Compound  Theory  Shortest iridium-iridium bond from adsorbate to surface [angstrom]  Shortest interfacial C–Ir bond, adsorbate C to surface Ir [angstrom]  Maximum Ir-C bond length within the adsorbate [angstrom]  Longest C-C bond length in the adsorbate [angstrom]  Carbon–oxygen bond length in the adsorbate [angstrom]
Ir(CH$_{2}$CHCH$_{2}$)(CO)* on Ir(111)  rev-vdW-DF2  2.51  1.97  2.17  1.43  1.18